| Formula | Case | Theory | Remark | Length of the new N-H bond in the product [Å] |
|---|---|---|---|---|
| clean ZrN(100) slab | etch step *NH + HCl(g) → Cl (on 1 Zr) + *NH-H (HCl splitting its H-Cl bond; once the site has reacted with 1 HCl), 1.36 nm² cell | r²SCAN+rVV10 | - | 1.02 |
| disordered RuO2 on Ru(0001) with an OH density of 3.8 nm⁻² (ruthenium native-oxide model) | reaction SiMe2(NMe2)2 → SiC6H18N2(H)* (in which the surface's O-H bond parts, with what it took from the surface in brackets; SiMe2(NMe2)2 = bis(dimethylamino)dimethylsilane), 1.57 nm² cell | r²SCAN+rVV10 | one patch of a glass that a learned potential made | 1.05 |